Computed values

At the DFT-HSE06 level, a F interstitial next to N at the O position in monoclinic hafnia (P2$_1$/c, #14) (charge -1, spin 1/2, on the O site with 3 Hf at a mean 2.08 Å, about C1 symmetry, nucleus: Hf with 7 O at 2.05 to 2.31 Å and 1 F at 2.20 Å, 4.19 Å from the atom with the most spin) (remark: this charge is never the stable one; the isotropic part lacks core polarization) shows an isotropic ¹⁷⁷Hf hyperfine coupling a of 5.11 MHz and an axial ¹⁷⁷Hf hyperfine coupling b (A∥ = a + 2b) of 0.76 MHz.
According to PBEsol on HSE06 geometries, a H interstitial next to an O monovacancy in zircon-type hafnium silicate (charge -2, spin 1/2, about C1 symmetry, nucleus: Hf with 1 H at 2.02 Å and 7 O at 2.09 to 2.33 Å, 3.13 Å from the atom with the most spin) (remark: hardly checked against measurements for such a metal; the orbital term is left out, and may be large; the isotropic part lacks core polarization) has an isotropic ¹⁷⁷Hf hyperfine coupling a of 73.8 MHz and an axial ¹⁷⁷Hf hyperfine coupling b (A∥ = a + 2b) of 8.40 MHz.
At the DFT-HSE06 level, interstitial O next to interstitial O in HfZrO4 (Pc) (polar orthorhombic phase, Hf and Zr in alternate (001) planes, charge -1, spin 1/2, about C1 symmetry, nucleus: Hf with 7 O at 2.06 to 2.24 Å, 2.06 Å from the atom with the most spin) (remark: this charge is never the stable one; the isotropic part lacks core polarization) shows an isotropic ¹⁷⁷Hf hyperfine coupling a of -12.2 MHz and an axial ¹⁷⁷Hf hyperfine coupling b (A∥ = a + 2b) of -0.45 MHz.